{"compound": "tetragonal (P42/nmc) ZrO2 with Gd on 6.25% of the cation sites and compensating vacancies on 1.56% of the O sites", "system": "clamped to the polar phase's (111) plane at +1% biaxial strain, in its own lowest orientation, one quasi-random Zr30Gd2O63 cell", "method": "DFT (LDA)", "remark": "not checked against measurements", "one third of the trace of the optical dielectric tensor": 5.49}
{"compound": "ZrO2 (T phase, P42/nmc symmetry)", "system": "clamped to the polar phase's (101) plane at -2% biaxial strain, in its own lowest orientation", "method": "DFT (LDA)", "remark": "not checked against measurements", "one third of the trace of the optical dielectric tensor": 5.60}